First-principles data

r2SCAN + harmonic transition-state theory gives a regular Si-O bond near the interface of HfO2 on Si(001) (0.4 Å into the Si from interface 1, the upper (001) face of Si against HfO2, total charge 0, reaction: Si-O + H2 → Si-H + H-O) (remark: one path at one site in one model; only H's modes are counted; no tunnelling; not checked against measurements) a forward H/D kinetic isotope effect at 125 °C of 1.6 and a forward H/D kinetic isotope effect at 400 °C of 1.8.

r2SCAN+rVV10 + harmonic transition-state theory predicts that a regular O atom near the interface of amorphous Al2O3 on SnO(001) (1.5 Å into the amorphous Al2O3 from interface 2, total charge +1, reaction: O-H → H on another O, sought towards the channel's middle) (remark: one path at one site in one model; only H's modes are counted; no tunnelling; not checked against measurements) has a forward H/D kinetic isotope effect at 125 °C of 3.2, a forward H/D kinetic isotope effect at 400 °C of 2.2, a reverse H/D kinetic isotope effect at 125 °C of 3.0 and a reverse H/D kinetic isotope effect at 400 °C of 2.1.

r2SCAN + harmonic transition-state theory gives a dangling bond of C3≡Si• type near the Al2O3/4H-SiC(0001) interface (0.9 Å into the 4H-SiC from interface 1, the Si face, (0001), of 4H-SiC against Al2O3, total charge -1, reaction: among the atoms of Si-H + H in a bond of the channel, a step that breaks C-H, Si-H, O-Al and Al-O and forms Si-C, Si-H, O-Al, Al-O, Al-H, Al-O, O-Al and Al-H) (remark: one path at one site in one model; a more direct path may be much lower; more than one step, with one saddle converged; only H's modes are counted; no tunnelling; not checked against measurements) a forward H/D kinetic isotope effect at 125 °C of 4.3, a forward H/D kinetic isotope effect at 400 °C of 2.4, a reverse H/D kinetic isotope effect at 125 °C of 1.9 and a reverse H/D kinetic isotope effect at 400 °C of 1.6.

r2SCAN + harmonic transition-state theory predicts that a vacant O site near the interface of Al-doped HfO2/SiO2 on Si(001) (0.2 Å into the amorphous HfO2 from interface 3, the second interface of SiO2 with HfO2, total charge 0, reaction: the O vacancy + H2 → 2 H on its cations) (remark: one path at one site in one model; may include a change elsewhere in the stack; only H's modes are counted; no tunnelling; not checked against measurements) has a forward H/D kinetic isotope effect at 125 °C of 2.5, a forward H/D kinetic isotope effect at 400 °C of 2.1, a reverse H/D kinetic isotope effect at 125 °C of 2.0 and a reverse H/D kinetic isotope effect at 400 °C of 1.7.

r2SCAN + harmonic transition-state theory gives a Si dangling bond (backed by two Si and one Ge, a centre of the Pb family) near the interface of SiO2 on Si0.5Ge0.5(001) strained to Si (0.9 Å into the Si0.5Ge0.5 from interface 1, total charge 0, reaction: Si• + HF → Si-F + H) (remark: one path at one site in one model; the released atom ends up bonded, not free; an end point may not be fully relaxed; more than one step, with one saddle converged; only H's modes are counted; no tunnelling; not checked against measurements) a forward H/D kinetic isotope effect at 125 °C of 4.5 and a forward H/D kinetic isotope effect at 400 °C of 2.5.

r2SCAN + harmonic transition-state theory predicts that N vacancy close to the GaN(1-100)/SiO2 interface (0.5 Å into the GaN from interface 1, total charge +1, reaction: the N vacancy + H2 → 2 H on its cations) (remark: one path at one site in one model; may include a change elsewhere in the stack; only one step of a longer route, starting from an intermediate; only H's modes are counted; no tunnelling; not checked against measurements) has a forward H/D kinetic isotope effect at 125 °C of 2.5, a forward H/D kinetic isotope effect at 400 °C of 2.1, a reverse H/D kinetic isotope effect at 125 °C of 1.6 and a reverse H/D kinetic isotope effect at 400 °C of 1.5.

r2SCAN + harmonic transition-state theory gives a C dangling bond (backed by three Si) near the interface of SiO2 on the polar faces of 4H-SiC (model 3) (0.8 Å into the 4H-SiC from interface 2, the C face, (000-1), of 4H-SiC against SiO2, total charge +1, reaction: C-H + H on an anion → bare C + H2) (remark: one path at one site in one model; only H's modes are counted; no tunnelling; the same calculation in HSE06 missed its lab check) a forward H/D kinetic isotope effect at 125 °C of 6.3 and a forward H/D kinetic isotope effect at 400 °C of 2.7.

r2SCAN + harmonic transition-state theory gives a near-interface Si dangling bond backed by three O, SiO2 on Si0.75Ge0.25(110) strained to Si (4.3 Å into the amorphous SiO2 from interface 2, total charge 0, reaction: Si-H + HCl → Si-Cl + H2) (remark: one path at one site in one model; the reactants have a lower arrangement; only H's modes are counted; no tunnelling; not checked against measurements) a forward H/D kinetic isotope effect at 125 °C of 2.5 and a forward H/D kinetic isotope effect at 400 °C of 2.0.

r2SCAN + harmonic transition-state theory gives a Si dangling bond (backed by two Si and one Ge) near the interface of HfO2/SiO2 on Si0.5Ge0.5(001) strained to Si (0.5 Å into the Si0.5Ge0.5 from interface 1, the upper (001) face of Si0.5Ge0.5 against SiO2, total charge 0, reaction: Si-H → bare Si + H in a nearby bond) (remark: one path at one site in one model; only H's modes are counted; no tunnelling; the same calculation in HSE06 missed its lab check) a forward H/D kinetic isotope effect at 125 °C of 1.9 and a forward H/D kinetic isotope effect at 400 °C of 1.6.

r2SCAN + harmonic transition-state theory gives an O dangling bond (backed by one Ge) near the interface of GeO2 on Ge(110) (1.8 Å into the amorphous GeO2 from interface 1, total charge 0, reaction: O-H → bare O + H in a nearby bond) (remark: one path at one site in one model; only H's modes are counted; no tunnelling; not checked against measurements) a forward H/D kinetic isotope effect at 125 °C of 4.3, a forward H/D kinetic isotope effect at 400 °C of 2.5, a reverse H/D kinetic isotope effect at 125 °C of 2.0 and a reverse H/D kinetic isotope effect at 400 °C of 1.6.

r2SCAN + harmonic transition-state theory predicts that a single O vacancy in the near-interface region of an amorphous SiO2/(-201)-oriented β-Ga2O3 structure (6.1 Å into the β-Ga2O3 from interface 1, total charge +1, reaction: H in the O vacancy → the vacancy + H on a nearby anion) (remark: one path at one site in one model; only H's modes are counted; no tunnelling; not checked against measurements) has a forward H/D kinetic isotope effect at 125 °C of 1.7, a forward H/D kinetic isotope effect at 400 °C of 1.5, a reverse H/D kinetic isotope effect at 125 °C of 4.0 and a reverse H/D kinetic isotope effect at 400 °C of 2.3.

r2SCAN + harmonic transition-state theory predicts that unsaturated Si bond on an Si atom bonded to one Ge, one O and one Si near the interface of HfO2/SiO2 on Si0.75Ge0.25(001) with the in-plane lattice constant of Si (0.6 Å into the Si0.75Ge0.25 from interface 1, the upper (001) face of Si0.75Ge0.25 against SiO2, total charge 0, reaction: Si-H + H2S → Si-SH + H2) (remark: one path at one site in one model; an end point may not be fully relaxed; the reactants have a lower arrangement; only H's modes are counted; no tunnelling; not checked against measurements) has a forward H/D kinetic isotope effect at 125 °C of 2.3 and a forward H/D kinetic isotope effect at 400 °C of 1.9.

r2SCAN + harmonic transition-state theory gives a regular Hf-O bond near the interface of HfO2 on In-terminated InP(001) (3.0 Å into the amorphous HfO2 from interface 1, the upper cation-terminated (001) face of InP against HfO2, total charge 0, reaction: Hf-O + H2 → Hf-H + H-O) (remark: one path at one site in one model; the bonds that change differ from those named; only H's modes are counted, with one too many at the saddle; no tunnelling; not checked against measurements) a forward H/D kinetic isotope effect at 125 °C of 1.6, a forward H/D kinetic isotope effect at 400 °C of 1.4, a reverse H/D kinetic isotope effect at 125 °C of 2.1 and a reverse H/D kinetic isotope effect at 400 °C of 1.5.

r2SCAN + harmonic transition-state theory predicts that a regular aluminum–oxygen bond near the interface of Al2O3 on GaN(0001) (1.1 Å into the amorphous Al2O3 from interface 2, the N face, (000-1), of GaN against Al2O3, total charge 0, reaction: among the atoms of Al-O + HF, a step that breaks Al-O and O-H and forms Al-O and O-H) (remark: one path at one site in one model; a more direct path may be much lower; more than one step, with one saddle converged; only H's modes are counted; no tunnelling; not checked against measurements) has a forward H/D kinetic isotope effect at 125 °C of 2.2, a forward H/D kinetic isotope effect at 400 °C of 1.8, a reverse H/D kinetic isotope effect at 125 °C of 1.9 and a reverse H/D kinetic isotope effect at 400 °C of 1.6.

r2SCAN + harmonic transition-state theory predicts that an O vacancy near the interface of SiO2 on Si(001) (model 3) (0.9 Å into the Si from interface 1, total charge 0, reaction: Si-Si + H2O → Si-OH + H-Si) (remark: one path at one site in one model; the bonds that change differ from those named; the reactants have a lower arrangement; only H's modes are counted, with one too many at the saddle; no tunnelling; not checked against measurements) has a forward H/D kinetic isotope effect at 125 °C of 1.7 and a forward H/D kinetic isotope effect at 400 °C of 1.3.

r2SCAN + harmonic transition-state theory gives O vacancy close to the Al0.25Ga0.75N(0001)/Al2O3 interface (1.1 Å into the amorphous Al2O3 from interface 2, the N face, (000-1), of Al0.25Ga0.75N against Al2O3, total charge +2, reaction: among the atoms of H in the O vacancy + H on a nearby anion, a step that breaks Al-O, Al-O, O-Al and O-H and forms O-H) (remark: one path at one site in one model; a more direct path may be much lower; only H's modes are counted, with one too many at the saddle; no tunnelling; not checked against measurements) a forward H/D kinetic isotope effect at 125 °C of 2.4, a forward H/D kinetic isotope effect at 400 °C of 1.6, a reverse H/D kinetic isotope effect at 125 °C of 2.5 and a reverse H/D kinetic isotope effect at 400 °C of 1.6.